{"formula": "GaAl2B2N5", "sg": "R3m, no. 160", "xc": "PBEsol", "volume per atom [Å³/atom]": 8.8}
{"formula": "BiInS3", "sg": "R-3, no. 148", "xc": "PBEsol", "volume per atom [Å³/atom]": 24.5}
{"formula": "Na3MnH6", "sg": "R-3, no. 148", "case": "-2.4% biaxial strain in the (11-20) plane", "xc": "r²SCAN", "volume per atom [Å³/atom]": 10.3}
{"formula": "TiHg2Cu3", "sg": "P-3m1, no. 164", "xc": "PBEsol", "volume per atom [Å³/atom]": 15.0}